First-principles data

Compound; Symmetry; Theory; Remark; Result
MgAs2O6; P63/mcm; HSE06; -; "computed minimum direct band gap 5.45 eV; computed band gap including spin-orbit coupling 5.14 eV"
V2MoCo9; #160; r²SCAN; -; "saturation magnetic polarisation J_s 0.43 T; DOS spin polarization at E_F -68 %"
Cu2CrO4; #227; r²SCAN+U; -; ΔH_f -1.25 eV per atom
Pt3Rh2Se10; #164; r²SCAN+rVV10; -; "real part of the dielectric function at 633 nm 4.4; imaginary dielectric function ε_2(633 nm) 22"
Ba2P2S6; P21/c; r²SCAN+rVV10; -; VB1–VB2 splitting 0.00 eV
La2TiRh4Si3; P-4m2; r²SCAN; -; ρλ along the worst axis 54.2 ×10⁻¹⁶ Ω m²
La4RuCu; #15; r²SCAN; -; ΔH_f -0.16 eV per atom
MgCuGa5; P4/mmm; r²SCAN; -; ΔH_f -0.03 eV per atom
NaZnCl3; #15; r²SCAN+rVV10 shifted to the HSE06 gap; -; "RI at 589 nm (3° from the c axis) 1.66; b-axis refractive index at 589 nm 1.67; refractive index n for 589 nm light polarised nearly normal to the b–c plane 1.67"
CsRb3K2F6; #12; r²SCAN; -; "modulus of the potassium nuclear quadrupole coupling e²Qq/h 0.155 MHz; highest zero-field quadrupole resonance frequency of the K nuclei 0.078 MHz"
Cu2FeOCl2; #36; r²SCAN+U; -; ΔH_f -0.80 eV per atom
TaMoRhPt; #47; r²SCAN; -; "stiffness coefficient c11 385 GPa; stiffness coefficient c12 260 GPa; stiffness coefficient c13 185 GPa; stiffness coefficient c22 391 GPa; stiffness coefficient c23 184 GPa; stiffness coefficient c33 477 GPa"
USb; #166; r²SCAN+rVV10; -; average interband contribution to Im(ε) in the 800–2500 nm range 15
C4H14F6N8S2Si; #2; HSE06; -; computed band gap 4.33 eV
Au5Ga2Al2; P-1; r²SCAN; -; "Au 5d orbital occupancy per atom 9.6; occupied Au 5d band center relative to the Fermi level -5.23 eV; Ga 4s orbital occupancy per atom 1.3; occupied Ga 4s band center relative to the Fermi level -6.54 eV; Ga 4p orbital occupancy per atom 2.3; occupied Ga 4p band center relative to the Fermi level -4.14 eV"
Li5MnI8; Cmmm; r²SCAN+U+rVV10; -; computed band gap of the insulating spin channel 3.18 eV
C2H7O8P2Yb; #2; r²SCAN+rVV10; -; "E_hull 128 meV per atom; cohesion energy 4.73 eV per atom; crystallographic density D_x 3.29 g/cm³; formation energy with SOC -1.543 eV per atom"
NdRuSi3; #107; r²SCAN; -; "interband part of Im ε(ω) at a photon energy of 0.5 eV 12; interband part of Im ε(ω) at a photon energy of 0.75 eV 18; interband part of Im ε(ω) at a photon energy of 1 eV 38; interband part of Im ε(ω) at a photon energy of 1.25 eV 28; interband part of Im ε(ω) at a photon energy of 1.5 eV 33; interband part of Im ε(ω) at a photon energy of 2 eV 24"
Mn5FeCo4; #123; r²SCAN; -; "PDOS(E_F) of manganese 3d orbitals per eV per atom of Mn 0.50; PDOS(E_F) of iron 3d orbitals per eV per atom of Fe 0.88; PDOS(E_F) of cobalt 3d orbitals per eV per atom of Co 0.54"
Mg6RuTe2; #189; r²SCAN; -; density of states at the Fermi level 0.19 per eV per atom
U2PtC2; #139; r²SCAN; -; "saturation magnetic polarisation J_s 0.48 T; DOS spin polarization at E_F 35 %"
MgCoCl4·8H2O; P-1; r²SCAN+U+rVV10; -; "nearest-neighbour O–H distance 0.97 Å; nearest-neighbour Co–O distance 2.04 Å; nearest-neighbour Mg–O distance 2.05 Å; nearest-neighbour H–Cl distance 2.14 Å"
Mg54Ag17; Immm; r²SCAN; -; "hyperbolic window width 0.00 eV; average interband contribution to Im(ε) in the 800–2500 nm range 78"
Sc4MgRh2; #166; r²SCAN; -; average interband contribution to Im(ε) in the 800–2500 nm range 26
Ni11As8; #92; r²SCAN; -; "average Bader volume per Ni atom 11.1 Å^3; average Bader volume per As atom 16.5 Å^3"
Y12Ni6Te; Im-3; r²SCAN; -; "smallest nickel–nickel separation d_min 2.41 Å; nearest-neighbour Y–Ni distance 2.61 Å; nearest-neighbour Y–Te distance 3.54 Å"
K2NaFeO3; #67; r²SCAN+U; -; magnetic moment per atom 0.00 μB/atom
Pb5Bi2Se2S6; #164; r²SCAN+rVV10; -; "principal component of the electric field gradient at the bismuth site -0.083 ×10²¹ V/m²; EFG asymmetry (Bi) 0.00; modulus of the bismuth nuclear quadrupole coupling e²Qq/h 0.851 MHz; highest zero-field quadrupole resonance frequency of the Bi nuclei 0.142 MHz; principal component of the electric field gradient at the selenium site -4.58 ×10²¹ V/m²; EFG asymmetry (Se) 0.00"
Au3Zn7; C2/m; r²SCAN; metallic, and in good metals electrons carry most of the heat; "bulk modulus divided by modulus of rigidity 4.44; longitudinal acoustic velocity 3.61 km/s; transverse sound velocity 1.50 km/s; Debye sound velocity v_D 1.70 km/s; Debye characteristic temperature 205 K; theoretical minimum κ_L 0.61 W m-1 K-1"
Se2S; #4; HSE06; -; computed band gap 2.22 eV
Sc6As3P2S; #12; r²SCAN; -; "450 nm reflectance 37 %; 550 nm reflectance 40 %; 633 nm reflectance 39 %; 650 nm reflectance 38 %"
TaHPo2; #160; r²SCAN shifted to the HSE06 gap with spin–orbit coupling; -; "long-wavelength refractive index 3.85; optical dielectric constant 14.8; 589 nm refractive index 4.77; long-wavelength Δn 0.429; Δn at 589 nm 1.402; photon energy hν at the 1 per micron onset of direct absorption 1.45 eV"